DFT results

DFT-PBEsol run on Fe2Ge (space group P-62m), (10-10) surface, 11.4 Å film finished: work function = 4.8 eV
HISS run on Mg4GaSn3 (space group P4/mmm), neutral Sn_i center, 32-atom cell (remark: doubtful) finished: density of states within about 0.4 eV of the Fermi level = 0.368 states/eV per atom
DFT-PBEsol run on L10 PdCd, neutral Cd_Pd center, 32-atom cell, Pd-rich finished: formation energy = 1.9 eV
HISS run on Nb2WCrC2 (space group P4mm) finished: density of states within about 0.2 eV of the Fermi level = 0.434 states/eV per atom
DFT (LDA) run on InTeH (space group P1), Zr substituting for In (site 2 of 2), 1 in 8 (remark: doubtful: the moment doesn't fit the electron count, so bands are partly filled on this k-mesh) finished: net spin moment of the cell = 0.809 μB, largest spin moment on one atom = 0.625 μB
PET-MAD-S 1.6 (machine-learned potential) run on γ-tin nitride finished: formation energy = 0.1 eV/atom
DFT-r2SCAN run on TiTa2NbCo8 (space group Pmm2), neutral Co_Ta center (next to 12 Co, 2 Nb and 2 Ta), 24-atom cell, from the pure elements finished: formation energy = 0.4 eV
DFT-r2SCAN run on TiNi2Cu (space group Pmmn), (001) surface, 13.1 Å film finished: surface energy = 2.2 J/m2
DFT-r2SCAN run on AuIn3SnSb (space group Pmm2), Ge_Sn center, 1 in 4 finished: density of states within about 0.4 eV of the Fermi level = 0.461 states/eV per atom
optB88-vdW run on RbBrF2 (space group R-3m), (11-20)-oriented surface, 4.6 Å film finished: electron affinity = 3.1 eV
TM run on cesium copper tribromide (space group I4/mmm) (remark: doubtful: the gap is so narrow that the bands may be inverted) finished: hole mass (harmonic mean over directions) = 0.289 m_e
MACE-MPA-0 (machine-learned potential) run on Ti8Ir2AgAu (space group I4/mmm) finished: shear modulus (Hill average) = 65.32 GPa, Young's modulus (Hill average) = 172.2 GPa, highest zone-centre vibration of the computed cell = 321.8 cm⁻¹, energy of mixing from Ti4IrAu and Ti4IrAg in the P4/mmm structure = -6.306 meV/atom, Poisson's ratio (Hill average) = 0.318, longitudinal speed of sound in a polycrystal = 5.177 km/s